First-principles data

compound; case; theory; remark; result
Al(CH3CH(CH2)CH3)2Cp adsorbed on Al-terminated D023-ZrAl3(110); -; optB88-vdW//rev-vdW-DF2; "the same calculation in rev-vdW-DF2 missed its lab check on binding energies; some starts fell apart, so it may be short-lived"; "harmonic free energy of adsorption at 10 Pa and 200 °C 0.05 eV; harmonic free energy of adsorption at 10 Pa and 300 °C 0.35 eV; harmonic free energy of adsorption at 10 Pa and 400 °C 0.65 eV"
Ru(acac)3 on the Al/Ru-terminated RuAl(110) surface; acac: acetylacetonate; r²SCAN+rVV10//rev-vdW-DF2; "the same calculation in rev-vdW-DF2 missed its lab check on binding energies; the slab's lower magnetic state isn't used"; "harmonic free energy of adsorption at 10 Pa and 200 °C -2.65 eV; harmonic free energy of adsorption at 10 Pa and 300 °C -2.27 eV; harmonic free energy of adsorption at 10 Pa and 400 °C -1.89 eV"
SiF3N(CH3)2 on Ni-terminated δ-Ni2Si(100), axes b < a < c; -; optB88-vdW//rev-vdW-DF2; the same calculation in rev-vdW-DF2 missed its lab check on binding energies; harmonic free energy of adsorption at 10 Pa and 200 °C 0.20 eV
N2 adsorbed on the (10-11) facet of Ni2Al3 with Al as the terminating layer; -; rev-vdW-DF2; this method missed its lab check on binding energies; "harmonic free energy of adsorption at 10 Pa and 200 °C -0.03 eV; harmonic free energy of adsorption at 10 Pa and 300 °C 0.23 eV; harmonic free energy of adsorption at 10 Pa and 400 °C 0.48 eV"
CF3CHO adsorbed on Rh(100); -; r²SCAN+rVV10//rev-vdW-DF2; the same calculation in rev-vdW-DF2 missed its lab check on binding energies; "harmonic free energy of adsorption at 10 Pa and 200 °C -0.57 eV; harmonic free energy of adsorption at 10 Pa and 300 °C -0.28 eV; harmonic free energy of adsorption at 10 Pa and 400 °C 0.00 eV"
P(CH3)3 on η2-CuAl(001), Al/Cu termination, axes chosen so that b < c < a; -; rev-vdW-DF2; this method missed its lab check on binding energies; "harmonic free energy of adsorption at 10 Pa and 200 °C -0.13 eV; harmonic free energy of adsorption at 10 Pa and 300 °C 0.12 eV; harmonic free energy of adsorption at 10 Pa and 400 °C 0.36 eV"
C2H4 adsorbed on Hf/N-terminated HfN(100); -; optB88-vdW//rev-vdW-DF2; the same calculation in rev-vdW-DF2 missed its lab check on binding energies; "harmonic free energy of adsorption at 10 Pa and 200 °C 0.00 eV; harmonic free energy of adsorption at 10 Pa and 300 °C 0.24 eV; harmonic free energy of adsorption at 10 Pa and 400 °C 0.48 eV"
AlH2(CH2CHCH2) adsorbed on the (100) facet of NiAl with Al as the terminating layer; -; optB88-vdW//rev-vdW-DF2; "the same calculation in rev-vdW-DF2 missed its lab check on binding energies; some starts fell apart, so it may be short-lived"; "harmonic free energy of adsorption at 10 Pa and 200 °C -1.84 eV; harmonic free energy of adsorption at 10 Pa and 300 °C -1.53 eV; harmonic free energy of adsorption at 10 Pa and 400 °C -1.23 eV"
SiHBr3 adsorbed on the (110) facet of Mo5Si3 with Si as the terminating layer; -; r²SCAN+rVV10//rev-vdW-DF2; the same calculation in rev-vdW-DF2 missed its lab check on binding energies; "harmonic free energy of adsorption at 10 Pa and 200 °C 0.72 eV; harmonic free energy of adsorption at 10 Pa and 300 °C 0.97 eV; harmonic free energy of adsorption at 10 Pa and 400 °C 1.22 eV"
adsorbed HI on the Mo–Si-terminated t-MoSi2(110) surface (t = tetragonal); -; rev-vdW-DF2; this method missed its lab check on binding energies; "harmonic free energy of adsorption at 10 Pa and 200 °C 0.26 eV; harmonic free energy of adsorption at 10 Pa and 300 °C 0.48 eV; harmonic free energy of adsorption at 10 Pa and 400 °C 0.69 eV"